Simulation summary

chalcopyrite AlCuS2 in I-42d, -1% biaxial strain in the (001) plane | HSE06 | cell parameter a 5.278 Å | unit-cell parameter c 10.55 Å | density 3.494 g cm⁻³ | mean distance to the closest neighbouring atom 2.269 Å | shortest Cu nearest-neighbour distance 2.318 Å | longest Cu–neighbour distance in the first coordination sphere 2.318 Å [measured: unstrained AlCuS2 (I-42d): density 3.45 g/cm³; unstrained AlCuS2 (chalcopyrite, I-42d): a = 5.323, c = 10.44 Å (298 K)]
C14H14B2N2O12Pt in P-1 | r2SCAN+D3(BJ) (remark: doubtful: two programs disagree under rVV10) | cell parameter a 3.597 Å